DFT results

e + Mo(CO)3(PF3) → PF3 + Mo(CO)3+ + 2e (dissociative ionization, gas phase)
functional: B2GP-PLYP-D3(BJ)//ωB97X-D3(BJ)
remark: not checked against measurements
minimum energy thermochemically required for the reaction at 0 K: 9.81 eV

gas-phase dissociative electron attachment e⁻ + W(NtBu)2(NMe2)2 → W(NtBu)2(NMe2)⁻ + NMe2
functional: PBE0-D3(BJ)//ωB97X-D3(BJ)
remark: not checked against measurements
minimum energy thermochemically required for the reaction at 0 K: 2.53 eV

gas-phase dissociative electron attachment e⁻ + Hf(OMe)3(SMe) → Hf(OMe)3 + SMe⁻
functional: B2GP-PLYP-D3(BJ)//ωB97X-D3(BJ)
remark: not checked against measurements
minimum energy thermochemically required for the reaction at 0 K: 2.21 eV

gas-phase dissociative electron attachment e⁻ + RhMe(CO)2 → RhMe(CO)⁻ + CO
functional: PBE0-D3(BJ)//ωB97X-D3(BJ)
remark: not checked against measurements
minimum energy thermochemically required for the reaction at 0 K: 0.29 eV

gas-phase dissociative electron attachment e⁻ + InBr3(OMe2) → InBr2(OMe2) + Br⁻
functional: ωB97M-V//ωB97X-D3(BJ)
remark: not checked against measurements
minimum energy thermochemically required for the reaction at 0 K: 0.14 eV

electron attachment to an isolated WO(NH2)2 molecule with dissociation into neutral WO(NH2) and the NH2⁻ anion
functional: CCSD(T)//ωB97X-D3(BJ)
remark: not checked against measurements; some of this molecule's thresholds have a large triples correction
minimum energy thermochemically required for the reaction at 0 K: 3.90 eV

NbO⁺ + Br + 2e⁻ channel in electron ionization of gaseous NbOBr
functional: r2SCAN-D4//ωB97X-D3(BJ)
remark: not checked against measurements
minimum energy thermochemically required for the reaction at 0 K: 11.39 eV

gas-phase dissociative electron attachment e⁻ + ZnEtCl → ZnCl + C2H5⁻
functional: r2SCAN-D4//ωB97X-D3(BJ)
remark: not checked against measurements
minimum energy thermochemically required for the reaction at 0 K: 3.17 eV

reaction SeH(SH)(g) + e⁻ → SeH⁺(g) + SH⁻(g) + e⁻
functional: CCSD(T)//ωB97X-D3(BJ)
remark: not checked against measurements
minimum energy thermochemically required for the reaction at 0 K: 9.79 eV

gas-phase dissociative ionization e⁻ + GeCl2(NMe2)2 → GeCl(NMe2)2⁺ + Cl + 2 e⁻
functional: r2SCAN-D4//ωB97X-D3(BJ)
remark: not checked against measurements
minimum energy thermochemically required for the reaction at 0 K: 10.48 eV

gas-phase dissociative electron attachment e⁻ + Se(OH)(OEt) → Se(OH)⁻ + OEt
functional: CCSD(T)//ωB97X-D3(BJ)
remark: not checked against measurements; a structure keeps a stray imaginary mode
minimum energy thermochemically required for the reaction at 0 K: 0.74 eV

the gas-phase dissociative electron attachment e⁻ + LaCl3(PH3) → LaCl2(PH3) + Cl⁻
functional: ωB97M-V//ωB97X-D3(BJ)
remark: not checked against measurements
minimum energy thermochemically required for the reaction at 0 K: 1.94 eV

gas-phase dissociative ionization e⁻ + Zr(OMe)4(NH3) → Zr(OMe)4 + NH3⁺ + 2 e⁻
functional: ωB97M-V//ωB97X-D3(BJ)
remark: not checked against measurements
minimum energy thermochemically required for the reaction at 0 K: 10.65 eV

gas-phase dissociative ionization e⁻ + Y(EtCp)3 → Y(EtCp)2⁺ (rearranged) + EtCp + 2 e⁻
functional: r2SCAN-D4//ωB97X-D3(BJ)
remark: not checked against measurements
minimum energy thermochemically required for the reaction at 0 K: 8.09 eV

the gas-phase dissociative electron attachment e⁻ + Nb(NtBu)(NEt2)2 → Nb(NtBu)(NEt2) + NEt2⁻
functional: PBE0-D3(BJ)//ωB97X-D3(BJ)
remark: not checked against measurements; a ground state's spin is unsure
minimum energy thermochemically required for the reaction at 0 K: 3.19 eV

the gas-phase dissociative electron attachment e⁻ + SbH2Cl → SbHCl⁻ + H
functional: CCSD(T)//ωB97X-D3(BJ)
remark: not checked against measurements
minimum energy thermochemically required for the reaction at 0 K: 1.04 eV